Calculated properties

* gas-phase electron-impact dissociative ionization e + Si(SiH3)3 → Si(SiH3)2⁺ + SiH3 + 2e: PBE0-D3(BJ)//ωB97X-D3(BJ) (remark: not checked against measurements) minimum energy thermochemically required for the reaction at 0 K 10.54 eV
* gas-phase dissociative ionization e⁻ + Si(OH)3(OMe) → Si(OH)2(OMe) + OH⁺ + 2 e⁻: CCSD(T)//ωB97X-D3(BJ) (remark: not checked against measurements) minimum energy thermochemically required for the reaction at 0 K 18.85 eV
* the gas-phase ion-pair formation e⁻ + Si(CF3)4 → Si(CF3)3⁺ (rearranged) + CF3⁻ + e⁻: PBE0-D3(BJ)//ωB97X-D3(BJ) (remark: not checked against measurements) minimum energy thermochemically required for the reaction at 0 K 8.52 eV
* gas-phase dissociative electron attachment e⁻ + SnHMe → SnMe + H⁻: B2GP-PLYP-D3(BJ)//ωB97X-D3(BJ) (remark: not checked against measurements) minimum energy thermochemically required for the reaction at 0 K 1.99 eV